{"formula": "hydroxyl-covered anatase TiO₂(001) with a terminal OH density of 4.7 × 10¹⁴ cm⁻²", "case": "surface Ti atom (bonded to 5 O, and to O of the adsorbate; 1.6 Å below the adsorbate-free surface's top heavy atom; one of 2 alike) beside intact adsorbed Si(nPr)(OMe)3, θ = 0.78 nm⁻²", "xc": "HSE06 ΔSCF on r²SCAN+rVV10 geometries", "remark": "its lab check passed, but had no case like this; the real surface's full reconstruction is left out; its calibration, in a metal, may not carry over; less sure, as electrons probably drifted into a level that the hole pulls down; less sure for a transition metal in a compound", "core-level Ti 2p3/2 binding energy (from the vacuum level of the adsorbate-free surface, calibrated to one measured line) [eV]": 463.74}
{"formula": "clean (100) surface of TiN", "case": "surface Ti atom (bonded to 5 N, and to O of the adsorbate; 0.1 Å below the adsorbate-free surface's top heavy atom; one of 2 alike) beside intact adsorbed RuCpEt(CO)2, θ = 0.86 nm⁻²", "xc": "r²SCAN ΔSCF on r²SCAN+rVV10 geometries", "remark": "its lab check passed, but had no case like this; its calibration, in a metal, may not carry over", "core-level Ti 2p3/2 binding energy (from the Fermi level, calibrated to one measured line) [eV]": 454.97}